Simulation summary

At the HSE06 ΔSCF on r2SCAN geometries level, an In atom (neighbours O at 2.13, 2.16, 2.19, 2.22, 2.25 and 2.37 Å; nearest metal In at 3.26 Å; 2.53 Å from the defect) at interstitial H (charge +1; as a hydroxyl; nearest metals In at 2.5 Å, In at 2.7 Å, In at 2.7 Å, In at 2.8 Å and In at 2.9 Å) in amorphous InGaO_x (In/Ga = 2/1) (remark: not checked against measurements; a learned potential made the glass; without the cell's charged background, about 0.2 eV higher per unit of positive charge) shows an EB(In 3d) − ⟨EB(In 3d, defect-free film)⟩ of 0.50 eV.